| crystal | symmetry | system | method | remark | result |
|---|---|---|---|---|---|
| GeIrSe | P2$_1$/c | - | the Wannier-Mott model (on r2SCAN's masses and permittivity) | by the Wannier-Mott model | theoretical binding energy of the exciton that the optical gap counts 0.01 eV |
| Fe$_5$CoB$_2$ | Amm2 | - | r2SCAN | - | volume 9.9 Å³/atom |
| MoO3 | P2/c | wavelength: 355, thickness: 2000, diameter: 50, bias: 3, gap: HSE06, bands: semilocal | a photodiode's simulation (drift-diffusion, with HSE06's gap and AMSET on r2SCAN's bands) | - | photodiode bandwidth 0.43 GHz; quantum efficiency at 355 nm 80 %; bandwidth-efficiency product 0.35 GHz; saturation current density 436.9 A/cm² |
| TiNb$_2$C$_3$ | P-3m1 | - | PBEsol | - | logarithmic mean energy of the phonons that couple 35.3 meV; London penetration depth without defects 40 nm; coherence length without defects 108 nm; spread of the superconducting gap over the Fermi surface 29 %; product of λ and the phonons' mean square energy 1297 meV² |
| Zr$_5$Al$_3$C$_7$ | P3m1 | - | r2SCAN | - | shear modulus 162 GPa; Young's modulus 386 GPa |
| Li$_2$Ca$_3$NiO$_6$ | C2/m | - | r2SCAN | - | formation energy -2.24 eV/atom |
| lithium metathiogermanate | Cmc2$_1$ | - | r2SCAN, averaged at 300 K, over all directions | - | mean hole mass 1.27 mₑ |
| Sc2SbTe | R-3m | - | r2SCAN, from the Fermi surface | - | mean plasma frequency 3.94 eV |
| Y4InN3 | P63/mmc | (21-30) surface | r2SCAN | - | work function 2.50 eV |
| Be$_6$Si$_5$O$_{12}$ | I-43m | - | r2SCAN | - | magnetic moment 0.00 μB/atom |
| KBiTi2O6 | I4mm | temperature: 300, bands: hse06, carriers: holes, doping: 19 | strained cells' stresses (r2SCAN) | - | longitudinal modulus, as AMSET was given it 109 GPa |
| francium hydride | P6$_3$/mmc | - | an independent-particle absorption spectrum (r2SCAN, shifted to HSE06's gap) | - | theoretical height of the onset of absorption above the band gap 0.18 eV; birefringence at 589 nm 0.019; refractive index at 589 nm 1.73 |
| La$_2$Zn$_3$Ga$_5$ | P-4m2 | - | PBEsol | - | formation energy -0.55 eV/atom |
| C$_{22}$H$_3$ | P-1 | - | r2SCAN+rVV10 | - | bulk modulus 143 GPa |
| LaRuSi3 | Cmmm | - | r2SCAN | - | formation energy -0.57 eV/atom |
| ScTeI | Pmmn | - | HSE06 with spin-orbit coupling where it matters, at 300 K | - | density-of-states mass of the electrons in HSE06 1.96 mₑ |
| KCu$_3$Se$_2$ | P-3m1 | - | r2SCAN+rVV10 | - | density 4.39 g/cm³; energy above competing phases 75 meV/atom; cohesive energy 3.58 eV/atom |
| Ir$_2$SnGe | Pmn2$_1$ | - | a learned potential, on a structure that the potential relaxed and DFT didn't | - | volume by a learned potential, on a structure that it relaxed and DFT didn't 16.97 Å³ per atom; formation energy by a learned potential, on a structure that it relaxed and DFT didn't -0.251 eV per atom; energy above rivals by a learned potential, on a structure that it relaxed and DFT didn't 78 meV per atom |
| radium telluride | Fm-3m | - | r2SCAN | - | density 6.13 g/cm³; energy above competing phases -299 meV/atom; cohesive energy 3.87 eV/atom |
| LiDy$_4$MgHfTaO$_{12}$ | P-1 | - | r2SCAN+rVV10 | - | shear modulus 76 GPa; Young's modulus 195 GPa |
| Ag$_3$Ga$_2$Al$_4$ | P-3m1 | - | r2SCAN | - | bulk modulus 93 GPa |
| Pd$_3$P$_2$Se$_6$S$_2$ | P-3m1 | - | AMSET (on r2SCAN's bands) | - | mobility of electrons in the photodiode 233.1 cm²/(V s); mobility of holes in the photodiode 41.4 cm²/(V s) |
| Ba$_3$AgBi$_4$O$_{12}$ | Im-3m | - | r2SCAN | - | least plasma energy over polarisations 3.94 eV; ratio of the second-greatest to the greatest of the three principal plasma energies 1; share of sunlight that a flat surface absorbs 50 %; transmittance of daylight through a film 10 nm thick 93 %; plasmonic quality −ε1/ε2 at 633 nm 0.00; reflectance at 633 nm 1 % |
| nickel germanide | P6$_3$/mmc | - | r2SCAN | - | shear modulus 57 GPa; Young's modulus 152 GPa |